Crystal	Symmetry	System	Functional	Result	measured
In₂Zn₃Te₆	#5	-	r2SCAN+rVV10	net spin moment 0.00 μB per atom	-
GeV₃O₉	#130	-	r2SCAN+U	volume per atom 14.0 Å³/atom	-
1T-zirconium(IV) sulfide	#164	-	r2SCAN+D4	r2SCAN-BTE κl ∥ a at 300 K 16.85 W/(m K); phonon thermal conductivity along b at 300 K from r²SCAN Boltzmann transport calculations 16.85 W/(m K); lattice thermal conductivity κL in the c direction at 300 K from the phonon BTE with the r2SCAN functional 2.57 W/(m K); 4-phonon to total scattering rate ratio for heat-carrying modes (phonon BTE, r2SCAN, 300 K) 7.7 %; MFP below which phonons contribute 50% of κ_lat at 300 K (r²SCAN, BTE) 77.2 nm; κL (avg., isotopically pure, 300 K, r2SCAN-BTE) 12.25 W/(m K)	thermal conductivity 2.22 W/(m K)
InMgCs₂Br₆	#225	-	r2SCAN+rVV10	E_form -1.60 eV per atom	-
Al₂C₃N₆	#167	-	r2SCAN	compression modulus 113 GPa	-
emplectite CuBiS₂	-	gap: own, wavelength: 365, period: 100, width: 30, height: 150	Meep, on r2SCAN	polarization extinction ratio (PER) of the wire grid at 365 nm 26.0 dB; wire-grid transmission for the passed polarisation at 365 nm 66 %	-
CaHfNi2	Fm-3m	-	r2SCAN, with independent particles	Im(ñ) of the film at 365 nm 2.33; film refractive index at 365 nm 2.32	-
V₂TiO₄	#227	-	r2SCAN+rVV10 with the gap of HSE06, with independent particles	Im(ñ) of the film at 193 nm 0.18; film refractive index at 193 nm 2.16	-
Mo₆CaS₈	#148	-	r2SCAN+rVV10	net spin moment 0.00 μB per atom	-
chalcopyrite-type CuPN₂	-	-	r2SCANh, of the electrons alone, at long wavelengths	birefringence magnitude 0.023; refractive index (RI) 2.362	-
SrCd2O3	Cmcm	-	DD-r2SCANH with spin-orbit coupling	computed energy gap 2.77 eV	-
BeCd₄Te₅	#44	-	r2SCAN+rVV10	E_form -0.48 eV per atom	-